DFT results

At the r²SCAN+rVV10 level, a film of Nb$_{2}$O$_{5}$(100) [C2/c] on HfO$_{2}$(210) [Pca2$_{1}$] shows a W$_{sep}$ of 1.97 J/m^2, a shortest film–substrate distance of 2.01 Å and an interfacial dipole of 0.65 eV.
According to r²SCAN+rVV10 with HSE06 band edges, InSe(0001) [R3m] deposited on AgScSe$_{2}$(0001) [P-3m1] has a valence band offset (InSe relative to AgScSe$_{2}$) of -1.50 eV and a conduction band offset (InSe relative to AgScSe$_{2}$) of -1.73 eV.